DFT results

Ca4CBr4 [I4/mmm, #139]; PET-MAD-S 1.6+D3(BJ) (machine-learned potential); elastic stiffness c44: 34.04 GPa; ν (Hill average): 0.257; polycrystalline longitudinal sound velocity: 4.702 km/s; aggregate shear-wave velocity V_S: 2.689 km/s; Debye temperature Θ_D from the average sound velocity: 306.9 K
ScB2N3 [P6_3/mmc, #194]; rev-vdW-DF2; electronic density of states near the Fermi level (within about 0.4 eV): 0.226 states/eV per atom
HgBiSeS2, two-dimensional crystal; HSE06@PBE; calculated minimum direct band gap: 1.592 eV
Mn3Ni4Ge4 [Immm, #71]; DFT (PBE); net magnetic moment μ: 0.91 Bohr magnetons per atom